transition-state theory on rev-vdW-DF2//r²SCAN+rVV10 gives the reaction Hf(NMe2)4 → C8H23HfN4* + H* (by C-H scission; Hf(NMe2)4 = tetrakis(dimethylamido)hafnium) at a full inhibitor layer of chlorotrimethylsilane (bound by SiMe3Cl → SiC3H9* + Cl*; 2.0 per nm²) on clean W(110) (surface cell area 1.48 nm², p = 10 Pa) (remark: not checked against measurements; the inhibitors move aside, over an unknown barrier; with estimated vibrations) an Arrhenius activation energy at 250 °C, relative to the adsorbed state of 0.77 eV, a decadic logarithm of the rate coefficient in s⁻¹ for reaction out of the adsorbed state at 250 °C of 1.1 and a log10 of the reaction probability per impingement at T = 250 °C of -11.1.
transition-state theory on r²SCAN+rVV10 gives the reaction OH* + ethanedithiol → C2H5S2* + H2O (ethanedithiol = 1,2-ethanedithiol) on amorphous HfO₂ with 6.7×10¹⁴ OH/cm² (surface cell area 1.19 nm², p = 10 Pa) (remark: this method missed its lab check on sticking probabilities; a lower path may exist; one patch of a glass that a learned potential made) an Arrhenius activation energy at 250 °C, relative to the adsorbed state of 0.44 eV, a log10(A / s⁻¹) for the reaction from the adsorbed state at 250 °C of 12.5, a decadic logarithm of the rate coefficient in s⁻¹ for reaction out of the adsorbed state at 250 °C of 8.3 and a log10 of the reaction probability per impingement at T = 250 °C of -0.5.
transition-state theory on optB88-vdW//r²SCAN+rVV10 gives the reaction HfCl4 → HfCl3* + Cl* at a full inhibitor layer of aniline (bound by aniline → C6H6N* + H*; 1.4 per nm²), less one molecule per cell, on dehydrated a-SiO₂ (1.4 free OH nm⁻², strained and exposed Si) (surface cell area 1.45 nm², p = 10 Pa) (remark: not checked against measurements; one patch of a glass that a learned potential made; the slab has a lower form; with estimated vibrations) an Arrhenius activation energy at 250 °C, relative to the adsorbed state of 0.65 eV, a decadic logarithm of the rate coefficient in s⁻¹ for reaction out of the adsorbed state at 250 °C of 6.8, a lg(k_rev/s⁻¹), T = 250 °C of -10.5 and a log10 of the reaction probability per impingement at T = 250 °C of 0.0.
transition-state theory on rev-vdW-DF2//r²SCAN+rVV10 predicts that the reaction OH* + BuSH → SBu* + H2O (BuSH = butanethiol) on Si0.5Ge0.5(100), with OH on each dimer's Si and H on its Ge, on alternate sides of the row (surface cell area 1.22 nm², p = 10 Pa) (remark: this method missed its lab check on sticking probabilities; one random arrangement of the alloy; with estimated vibrations) has an Arrhenius activation energy at 250 °C, relative to the adsorbed state of 1.26 eV, a decadic logarithm of the rate coefficient in s⁻¹ for reaction out of the adsorbed state at 250 °C of -0.6, a lg(k_rev/s⁻¹), T = 250 °C of 2.0 and a log10 of the reaction probability per impingement at T = 250 °C of -12.7.
transition-state theory on r²SCAN+rVV10 gives the reaction Hf(OtBu)4 → C16H35HfO4* + H* (by C-H scission; Hf(OtBu)4 = tetrakis(tert-butoxo)hafnium) at a full inhibitor layer of pyridine (bound by pyridine → pyridine*; 2.5 per nm²), less one molecule per cell, on bare Ru(0001) (1.57 nm² cell, gas at 10 Pa) (remark: not checked against measurements; with estimated vibrations) an Arrhenius activation energy at 250 °C, relative to the adsorbed state of 0.57 eV, a log10(A / s⁻¹) for the reaction from the adsorbed state at 250 °C of 12.7, a decadic logarithm of the rate coefficient in s⁻¹ for reaction out of the adsorbed state at 250 °C of 7.2, a lg(k_rev/s⁻¹), T = 250 °C of 3.7 and a log10 of the reaction probability per impingement at T = 250 °C of -3.0.
transition-state theory on optB88-vdW//r²SCAN+rVV10 predicts that the reaction Si-H* + MoO2Cl2 → Si-(MoO2Cl2·H)* on 4H-SiC(0001), with one H on each top Si atom (0.98 nm² cell, gas at 10 Pa) (remark: r2SCAN+rVV10 missed its lab check on sticking probabilities; on the hexagonally stacked one of this polytype's two terraces) has an Arrhenius activation energy at 250 °C, relative to the adsorbed state of 1.14 eV, a decadic logarithm of the rate coefficient in s⁻¹ for reaction out of the adsorbed state at 250 °C of 0.6, a lg(k_rev/s⁻¹), T = 250 °C of -1.7 and a log10 of forward reaction events per site per second at 250 °C, disregarding the reverse reaction of -8.7.
transition-state theory on rev-vdW-DF2//r²SCAN+rVV10 predicts that the reaction HfCl4 → HfCl3* + Cl* on bare CoSi₂(111) slab with a Si-Co-Si top trilayer (surface cell area 1.10 nm², p = 10 Pa) (remark: this method missed its lab check on sticking probabilities; a higher saddle may lie on the way; an unconfirmed saddle; with estimated vibrations) has an Arrhenius activation energy at 250 °C, relative to the adsorbed state of 0.04 eV, a decadic logarithm of the rate coefficient in s⁻¹ for reaction out of the adsorbed state at 250 °C of 12.8, a lg(k_rev/s⁻¹), T = 250 °C of 11.0 and a log10 of forward reaction events per site per second at 250 °C, disregarding the reverse reaction of 4.1.
transition-state theory on rev-vdW-DF2//r²SCAN+rVV10 predicts that the reaction O-H* + MoO2(acac)2 → O-MoO2(acac)* + Hacac (MoO2(acac)2 = bis(acetylacetonato)dioxomolybdenum) on amorphous Ta2O5 with 4.7 OH per nm² (1.27 nm² cell, gas at 10 Pa) (remark: this method missed its lab check on sticking probabilities; a higher saddle may lie on the way; a lower path may exist; one patch of a glass that a learned potential made; the slab has a lower form) has an Arrhenius activation energy at 250 °C, relative to the adsorbed state of 0.17 eV, a decadic logarithm of the rate coefficient in s⁻¹ for reaction out of the adsorbed state at 250 °C of 11.1, a lg(k_rev/s⁻¹), T = 250 °C of 9.3 and a log10 of the reaction probability per impingement at T = 250 °C of 0.0.
transition-state theory on rev-vdW-DF2//r²SCAN+rVV10 predicts that the reaction [C6H5S]* + HfCl4 → Cl* + [C6H5S]HfCl3 at a full inhibitor layer of benzenethiol (bound by PhSH → C6H5S* + ½ H2; 5.4 per nm²), less one molecule per cell, on clean Cu(111) (surface cell area 1.48 nm², p = 10 Pa) (remark: not checked against measurements; from a constrained structure, not a true saddle; the products lie above the transition state; the top may be a constrained point on the way into the layer; with estimated vibrations) has an Arrhenius activation energy at 250 °C, relative to the adsorbed state of 1.16 eV, a decadic logarithm of the rate coefficient in s⁻¹ for reaction out of the adsorbed state at 250 °C of 1.6 and a log10 of the reaction probability per impingement at T = 250 °C of -13.2.
transition-state theory on optB88-vdW//r²SCAN+rVV10 predicts that the reaction O-H* + MoCl5 → O-MoCl4* + HCl on β-Si₃N₄(0001) surface terminated with 6.0 OH nm⁻² and 6.0 NH nm⁻² (surface cell area 1.50 nm², p = 10 Pa) (remark: r2SCAN+rVV10 missed its lab check on sticking probabilities; a higher saddle may lie on the way; includes a surface proton's move; the slab has a lower form) has an Arrhenius activation energy at 250 °C, relative to the adsorbed state of 1.48 eV and a decadic logarithm of the rate coefficient in s⁻¹ for reaction out of the adsorbed state at 250 °C of -1.1.
transition-state theory on r²SCAN+rVV10 predicts that the reaction SiH2I2 → SiH2I* + I* at a full inhibitor layer of aniline (bound by aniline → C6H6N* + ½ H2; 4.5 per nm²), less one molecule per cell, on bare TiN(100) (1.78 nm² cell, gas at 10 Pa) (remark: not checked against measurements; an unconfirmed saddle; with estimated vibrations) has an Arrhenius activation energy at 400 °C, relative to the adsorbed state of 0.45 eV, a log10(A / s⁻¹) for the reaction from the adsorbed state at 400 °C of 13.3, a decadic logarithm of the rate coefficient in s⁻¹ for reaction out of the adsorbed state at 400 °C of 9.9, a lg(k_rev/s⁻¹), T = 400 °C of 10.2 and a log10 of forward reaction events per site per second at 400 °C, disregarding the reverse reaction of 2.2.
transition-state theory on rev-vdW-DF2//r²SCAN+rVV10 predicts that the reaction C5H7O2* + H2O → Hacac + OH* at a full inhibitor layer of acetylacetone (enol) (bound by Hacac → C5H7O2* + ½ H2; 3.3 per nm²) on clean Mo(110) (surface cell area 1.54 nm², p = 10 Pa) (remark: r2SCAN+rVV10 missed its lab check on layers' densities and losses; a higher saddle may lie on the way; includes a rearrangement of the surface; the reference surface relaxed to a lower form; with estimated vibrations) has an Arrhenius activation energy at 250 °C, relative to the adsorbed state of 0.61 eV and a decadic logarithm of the rate coefficient in s⁻¹ for reaction out of the adsorbed state at 250 °C of 7.5.
transition-state theory on ωB97M-V//r²SCAN+rVV10 predicts that the reaction O-H* + MoO2Cl2 → O-MoO2Cl* + HCl at a full inhibitor layer of ethanethiol (bound by EtSH + OH* → C2H5S* + H2O; 4.5 per nm²), less one molecule per cell, on amorphous Al₂O₃ with 7.2×10¹⁴ OH/cm² (surface cell area 1.11 nm², p = 10 Pa) (remark: not checked against measurements; one patch of a glass that a learned potential made; the slab has a lower form; with estimated vibrations) has an Arrhenius activation energy at 400 °C, relative to the adsorbed state of 0.72 eV, a decadic logarithm of the rate coefficient in s⁻¹ for reaction out of the adsorbed state at 400 °C of 7.9, a lg(k_rev/s⁻¹), T = 400 °C of 10.2 and a log10 of the reaction probability per impingement at T = 400 °C of -1.7.
transition-state theory on optB88-vdW//r²SCAN+rVV10 predicts that the reaction Hf(NMe2)4 → C8H23HfN4* + H* (by C-H scission; Hf(NMe2)4 = tetrakis(dimethylamido)hafnium) at a full inhibitor layer of 3-hexyne (bound by hexyne → C6H9* + ½ H2; 3.0 per nm²), less one molecule per cell, on bare Pt(111) (1.67 nm² cell, gas at 10 Pa) (remark: not checked against measurements; with estimated vibrations) has an Arrhenius activation energy at 250 °C, relative to the adsorbed state of 0.46 eV, a decadic logarithm of the rate coefficient in s⁻¹ for reaction out of the adsorbed state at 250 °C of 4.8, a lg(k_rev/s⁻¹), T = 250 °C of 8.4 and a log10 of the reaction probability per impingement at T = 250 °C of -3.4.
transition-state theory on ωB97M-V//r²SCAN+rVV10 gives the reaction O-H* + TiCl4 → O-TiCl3* + HCl at a full inhibitor layer of butanethiol (bound by BuSH + OH* → C4H9S* + H2O; 2.7 per nm²) on amorphous TiO2 with 4.1 OH per nm² (1.46 nm² cell, gas at 10 Pa) (remark: not checked against measurements; an unconfirmed saddle; one patch of a glass that a learned potential made; with estimated vibrations) an Arrhenius activation energy at 250 °C, relative to the adsorbed state of 1.03 eV, a decadic logarithm of the rate coefficient in s⁻¹ for reaction out of the adsorbed state at 250 °C of 3.1, a lg(k_rev/s⁻¹), T = 250 °C of 12.5 and a log10 of the reaction probability per impingement at T = 250 °C of 0.0.
transition-state theory on r²SCAN+rVV10 predicts that the reaction Zr(NMe2)4 → Zr(NMe2)3* + NMe2* (Zr(NMe2)4 = tetrakis(dimethylamido)zirconium) at a full inhibitor layer of (dimethylamino)trimethylsilane (bound by SiMe3(NMe2) + H* → SiC3H9* + C2H7N; 3.0 per nm²) on hydroxylated m-ZrO₂(1̄11) with 4.5 bridging OH/nm² (surface cell area 1.33 nm², p = 10 Pa) (remark: not checked against measurements; a higher saddle may lie on the way; from a constrained structure, not a true saddle; with estimated vibrations) has an Arrhenius activation energy at 250 °C, relative to the adsorbed state of 3.41 eV, a log10(A / s⁻¹) for the reaction from the adsorbed state at 250 °C of 6.8, a decadic logarithm of the rate coefficient in s⁻¹ for reaction out of the adsorbed state at 250 °C of -26.0 and a log10 of the reaction probability per impingement at T = 250 °C of -39.2.